bare Ru(0001) surface, (cyclopentadienyl)tris(dimethylamido)hafnium adsorbed on a full inhibitor layer of C6H6 (bound by C6H6 → C6H6*; 2.5 per nm²), surface cell area 1.57 nm² | r²SCAN+rVV10 (remark: not checked against measurements) | energy of molecular adsorption, with negative values meaning bound -0.83 eV
surface reaction CH3C(O)CC(CH2)O(ads) + O(ads) → CH3C(O)CC(CH)O(ads) + OH(ads) on Mo(110) | RPBE//rev-vdW-DF2 (remark: not checked against measurements) | reaction energy for separately adsorbed reactants and products 1.10 eV
a-SiO2 with an OH site density of 4.1 sites/nm², reaction O-H* + MoF6 → O-MoF5* + HF at a full inhibitor layer of trimethoxy(propyl)silane (bound by Si(nPr)(OMe)3 + H* → SiC5H13O2* + CH4O; 2.8 per nm²), supercell area 1.45 nm², p_gas = 10 Pa | transition-state theory on rev-vdW-DF2//r²SCAN+rVV10 (remark: not checked against measurements; one patch of a glass that a learned potential made; the slab has a lower form; with estimated vibrations) | common logarithm of the forward reaction rate coefficient (per second, from the adsorbed state) at 400 °C -5.4
amorphous InGaZnO4 with 6.9 OH per nm², surface Ga atom (bonded to 3 O, and to O of the adsorbate; 1.2 Å below the adsorbate-free surface's top heavy atom) beside reacted MeOH (split into CH3O (on Ga) and H (on O)), coverage 0.86 per nm² | r²SCAN ΔSCF on r²SCAN+rVV10 geometries (remark: its lab check passed, but had no case like this; one small patch, and a learned potential made the glass; the surface is metastable, as it has a lower form; other products may be lower) | EB(Ga 2p3/2) − EB(substrate Ga 2p3/2) 0.36 eV | initial-state component of the Ga 2p3/2 binding energy shift with respect to the substrate line -0.09 eV | screening component of the substrate-referenced gallium 2p3/2 binding-energy shift 0.45 eV
silicon (110) surface, fully hydrogen-terminated with one H per top Si atom, after adsorbing 3.2 HF per nm², reaction HF(g) → HF(surface, split or whole), 1.25 nm² supercell | HSE06//r²SCAN+rVV10 (remark: r2SCAN+rVV10 missed its lab check on metals; a rebuilt layer, which a real surface needn't reach) | coverage-averaged reaction energy, 0 → this coverage -0.85 eV | incremental reaction energy, averaged from 2.4 per nm² up to this coverage -0.92 eV
hydroxylated monoclinic ZrO2(-111) facet bearing 4.5 bridging OH groups per square nanometer, reaction [C4H10O3P]H* + Hf(NMe2)4 → [C4H10O3P]Hf(NMe2)3* + HNMe2 (Hf(NMe2)4 = tetrakis(dimethylamido)hafnium) at a full inhibitor layer of butylphosphonic acid (bound by BuPO3H2 + OH* → PC4H10O3* + H2O; 4.5 per nm²), less one molecule per cell,, supercell area 1.33 nm², p_gas = 10 Pa | transition-state theory on HSE06-D3(BJ)//r²SCAN+rVV10 (remark: not checked against measurements; a chelated product may be lower; from a constrained structure, not a true saddle; the reference layer relaxed to a lower form; the top may be a constrained point on the way into the layer; with estimated vibrations) | log10 of the net turnover frequency in s⁻¹ at 150 °C, neglecting competing reactions -0.2 | log10 of the net turnover frequency in s⁻¹ at 250 °C, neglecting competing reactions -1.8 | log10 of the net turnover frequency in s⁻¹ at 350 °C, neglecting competing reactions -2.8
β-Si3N4(0001) with 6.0 OH and 6.0 NH per nm², reaction O-H* + SiMe3(NMe2) → O-SiMe3* + HNMe2 (SiMe3(NMe2) = (dimethylamino)trimethylsilane), 1.50 nm² cell | optB88-vdW//r²SCAN+rVV10 (remark: not checked against measurements; the slab has a lower form) | ΔE, separated reactants → adsorbed products -1.64 eV | E(separated products) − E(separated reactants) -1.08 eV | product desorption energy 0.57 eV
one Mn atom on free-standing monolayer 1H-WSe2 with a vacancy of one W and three of its Se neighbours (cut from the upper face), where it lands from above, in a periodic sheet of 77 atoms | r²SCAN+rVV10 | highest occupied eigenvalue aligned to the electrostatic vacuum potential on the atom's side -5.21 eV | absolute LUMO level on the vacuum scale, atom side -4.76 eV